Calculated properties

When the gas-phase DI process e⁻ + BCl(PH₃) → 2e⁻ + BCl⁺ + PH₃ is calculated with CCSD(T)//ωB97X-D3(BJ) (remark: not checked against measurements; a ground state's spin is unsure; the neutral has a lower form), the 0 K thermochemical threshold energy is 10.00 eV.

When the gas-phase dissociative ionization e⁻ + ZnH(iPr) → Zn(iPr)⁺ + H + 2 e⁻ is calculated with ωB97M-V//ωB97X-D3(BJ) (remark: not checked against measurements), the 0 K thermochemical threshold energy is 10.04 eV.

When the reaction Te(CF₃)Cl(g) + e⁻ → TeCl⁻(g) + CF₃⁺(g) + e⁻ is calculated with ωB97M-V//ωB97X-D3(BJ) (remark: not checked against measurements), the 0 K thermochemical threshold energy is 8.70 eV.

We ran B2GP-PLYP-D3(BJ)//ωB97X-D3(BJ) on dissociative ionization of gas-phase TaCl₄(OCH₂CF₃) by electron impact to give TaCl₃(OCH₂CF₃)⁺ + Cl + 2e⁻ (remark: not checked against measurements) and found that its 0 K thermochemical threshold energy is 10.52 eV.

When the gas-phase ion-pair formation e⁻ + GeHF2 → GeF2⁺ + H⁻ + e⁻ is calculated with r²SCAN-D4//ωB97X-D3(BJ) (remark: not checked against measurements), the 0 K thermochemical threshold energy is 11.84 eV.

We ran r²SCAN-D4//ωB97X-D3(BJ) on the dissociative attachment of a free electron to WF₃Cl₃ (gas phase, products WF₂Cl₃⁻ and F) (remark: not checked against measurements) and found that its 0 K thermochemical threshold energy is 1.72 eV.

We ran ωB97M-V//ωB97X-D3(BJ) on dissociative electron capture by gaseous MoI₄ to give MoI₃ + I⁻ (remark: not checked against measurements) and found that its 0 K thermochemical threshold energy is -0.90 eV.

When the gas-phase dissociative ionization e⁻ + C3H6 → allyl + H⁺ + 2 e⁻ (parent molecule: propene, allyl: allyl radical) is calculated with ωB97M-V//ωB97X-D3(BJ), the 0 K thermochemical threshold energy is 17.15 eV.

When the gas-phase ion-pair process e⁻ + Sn(SH)₂ → Sn(SH)⁺ + SH⁻ + e⁻ is calculated with CCSD(T)//ωB97X-D3(BJ) (remark: not checked against measurements), the 0 K thermochemical threshold energy is 7.86 eV.

We ran r²SCAN-D4//ωB97X-D3(BJ) on the dissociative attachment of a free electron to BH₂(NH₂) (gas phase, products BH(NH₂)⁻ and H) (remark: not checked against measurements) and found that its 0 K thermochemical threshold energy is 4.61 eV.

We ran PBE0-D3(BJ)//ωB97X-D3(BJ) on the gas-phase dissociative electron attachment e⁻ + ZrCl(OMe) → Zr(OMe)⁻ + Cl (remark: not checked against measurements; a ground state's spin is unsure) and found that its 0 K thermochemical threshold energy is 4.79 eV.

We ran ωB97M-V//ωB97X-D3(BJ) on dissociative electron capture by gaseous ZrHCl₃ to give ZrHCl₂ + Cl⁻ (remark: not checked against measurements) and found that its 0 K thermochemical threshold energy is 1.48 eV.